Computed values

bare TiN(100) surface, one impact of a neutral 35 eV Ar atom, perpendicular incidence, impact site 0.1 Å from the centre of the largest hollow among the top atoms, path missing one top N by 1.40 Å and another top N by 1.58 Å, slab temperature 0 K; r2SCAN molecular dynamics (remark: not checked against measurements; one trajectory, not a mean); number of broken bonds remaining in the slab 0.00